DFT results

At the r2SCAN on r2SCAN+rVV10 geometries level, a C atom (bonded to H and 2 C) of intact adsorbed acetylacetone (enol) on Al2O3 (amorphous, 7.2 surface OH per nm²) (surface concentration Γ = 0.90 nm⁻²) (remark: one small patch, and a learned potential made the glass; the surface is metastable, as it has a lower form) shows a Bader charge of C (ground state) of 0.12 e, a Bader charge of C (with the core hole, counting its charge) of -1.26 e and an adsorbate's gain of Bader electrons with the core hole (which overstates the charge transfer) of 0.10.
According to DFT-r2SCAN, C trapped at a vacancy of Al in AuAl2 (space group Fm-3m, #225) (C surrounded by 4 Al and 1 Au, with matrix Au pushed off the regular sites) has a Bader charge of C of -2.43 e and a Bader volume of C of 20.0 Å³.
At the r2SCAN on r2SCAN+rVV10 geometries level, a C atom (bonded to 2 H, C and Ga, and to Ti of the surface; one of 2 alike) of intact adsorbed GaEt3 on bare (100) face of TiN (surface concentration Γ = 0.86 nm⁻²) shows a Bader charge of C (ground state) of -0.39 e and a range of the initial-state C 1s shifts over the like atoms (highest less lowest) of 0.08 eV.
According to r2SCAN on r2SCAN+rVV10 geometries, a C atom (bonded to 2 H, C and I) of intact adsorbed EtI on 0.25 ML O(hcp)/Ru(0001)-(2×2) (surface concentration Γ = 0.99 nm⁻²) has a Bader charge of C (ground state) of -0.17 e, a Bader charge of C (with the core hole, counting its charge) of -1.11 e and an adsorbate's gain of Bader electrons with the core hole (which overstates the charge transfer) of 0.79.
According to r2SCAN on r2SCAN+rVV10 geometries, a C atom (in C4H11OSi; bonded to 3 H and C) of the adsorbed product of the step O-H* + SiMe3(OEt) → O-SiMe2(OEt)* + CH4 on low-cristobalite SiO2 (101) facet terminated by single silanols at 4.9/nm² (surface concentration Γ = 0.61 nm⁻²) (remark: the product may have lower forms) has a Bader charge of C (ground state) of 0.10 e, a Bader charge of C (with the core hole, counting its charge) of -1.08 e and an adsorbate's gain of Bader electrons with the core hole (which overstates the charge transfer) of 0.06.
According to r2SCAN on r2SCAN+rVV10 geometries, a C atom (bonded to O and S, and to 2 Ni of the surface) of intact adsorbed COS on bare (110) face of NiAl (surface concentration Γ = 1.08 nm⁻²) (remark: at best metastable, as a reacted form is lower) has a Bader charge of C (ground state) of 0.33 e, a Bader charge of C (with the core hole, counting its charge) of -0.45 e and an adsorbate's gain of Bader electrons with the core hole (which overstates the charge transfer) of 1.04.
According to r2SCAN on r2SCAN+rVV10 geometries, a C atom (in C4F5; bonded to F and 2 C, and to Si of the surface) of reacted hexafluorobutadiene (split into C4F5 (on Ni and Si) and F (on Si)) on pristine NiSi(010) in the Pnma setting with b as the smallest lattice parameter (surface concentration Γ = 0.89 nm⁻²) (remark: the thin slab distorts; the surface is metastable, as it has a lower form; other products may be lower) has a Bader charge of C (ground state) of 0.01 e, a Bader charge of C (with the core hole, counting its charge) of -0.64 e and an adsorbate's gain of Bader electrons with the core hole (which overstates the charge transfer) of 0.67.
At the r2SCAN (VASP) level, C on Ga's site at the intrinsic stacking fault on (111) in GaAs (space group F-43m, #216) (net charge +1 e) shows a Bader charge of C (on the site nearest the fault plane) of -0.8 e, a shortest C-As distance (on the site nearest the fault plane) of 2.107 Å, a displacement of C off its site (on the site nearest the fault plane) of 0.03 Å, a Bader charge of C (far from the fault) of -0.8 e, a shortest C-As distance (far from the fault) of 2.115 Å and a displacement of C off its site (far from the fault) of 0.00 Å.
At the DFT-r2SCAN level, C at the Si position in beta-Si3N4 (space group P6_3/m, #176) (charge -2, atom: C with 3 N at 1.51 to 1.53 Å and 1 Si at 1.94 Å, part of the defect) shows a Bader charge of C (ground state) of 0.45 e.
At the r2SCAN on r2SCAN+rVV10 geometries level, a C atom (in C6H15O3Si; bonded to 2 H, O and C; one of 3 alike) of the adsorbed product of the step Si-H* + Si(OEt)4 → Si-Si(OEt)3* + EtOH on dimerized Si(100) (2×1) with a monolayer of H, one on each dimer atom (surface concentration Γ = 0.85 nm⁻²) (remark: the product may have lower forms) shows a Bader charge of C (ground state) of 0.56 e, a Bader charge of C (with the core hole, counting its charge) of -0.58 e and an adsorbate's gain of Bader electrons with the core hole (which overstates the charge transfer) of 0.46.
According to r2SCAN on r2SCAN+rVV10 geometries, a C atom (in C2H6Si; bonded to 3 H and Si; one of 2 alike) of the adsorbed product of the step SiMe3* → SiMe2* + Me* (earlier: SiMe3(NMe2) dissociates at its bond to NMe2) on clean Co(0001) surface (surface concentration Γ = 1.19 nm⁻²) (remark: the product may have lower forms) has a Bader charge of C (ground state) of -0.66 e, a Bader charge of C (with the core hole, counting its charge) of -1.37 e and an adsorbate's gain of Bader electrons with the core hole (which overstates the charge transfer) of 0.82.
According to r2SCAN on r2SCAN+rVV10 geometries, a C atom (bonded to H, 2 C and Ru, and to Mo of the surface; one of 2 alike) of intact adsorbed RuCp2 on clean Mo(110) surface (surface concentration Γ = 0.89 nm⁻²) (remark: partly dissociated, with a bond stretched by over 18%) has a Bader charge of C (ground state) of -0.23 e, a Bader charge of C (with the core hole, counting its charge) of -1.20 e and an adsorbate's gain of Bader electrons with the core hole (which overstates the charge transfer) of 0.81.
According to DFT-r2SCAN, a defect pair of B at the Si position and B at the Si position in 4H-SiC (space group P6_3mc, #186) (4H phase, q = 0, Si lattice site with 4 Si–C distances of 1.89–1.90 Å) has a Bader charge of C (one atom 4.0 Å from the defect's centre) of -2.71 e, a Bader charge of Si (one atom 4.4 Å from the defect's centre) of 2.69 e and a Bader charge of C (one atom 6.1 Å from the defect's centre) of -2.69 e.
According to r2SCAN on r2SCAN+rVV10 geometries, a C atom (bonded to 3 H and F) of gaseous fluoromethane (CH3F) (molecule in isolation) has a Bader charge of C (ground state) of 0.55 e and a Bader charge of C (with the core hole, counting its charge) of -0.44 e.
At the r2SCAN on r2SCAN+rVV10 geometries level, a C atom (in C6H18N3Si; bonded to 3 H and N; one of 6 alike) of reacted SiH(NMe2)3 (split into C6H18N3Si (on O) and H (on Ga)) on InGaZnO4 (amorphous, 6.9 surface OH per nm²) (surface concentration Γ = 0.86 nm⁻²) (remark: one small patch, and a learned potential made the glass; the surface is metastable, as it has a lower form; other products may be lower) shows a Bader charge of C (ground state) of 0.41 e, a Bader charge of C (with the core hole, counting its charge) of -0.76 e, an adsorbate's gain of Bader electrons with the core hole (which overstates the charge transfer) of 0.10 and a range of the initial-state C 1s shifts over the like atoms (highest less lowest) of 0.40 eV.
At the r2SCAN on r2SCAN+rVV10 geometries level, a C atom (in C9H21O3Ti; bonded to 3 H and C; one of 6 alike) of the adsorbed product of the step O-H* + Ti(OiPr)4 → O-Ti(OiPr)3* + iPrOH on hydroxylated monoclinic HfO2 (-111) facet with 2.3 terminal OH and 2.3 μ-OH groups per nm² (surface concentration Γ = 0.76 nm⁻²) (remark: the product may have lower forms) shows a Bader charge of C (ground state) of 0.00 e, a Bader charge of C (with the core hole, counting its charge) of -1.11 e, an adsorbate's gain of Bader electrons with the core hole (which overstates the charge transfer) of 0.13 and a range of the initial-state C 1s shifts over the like atoms (highest less lowest) of 0.41 eV.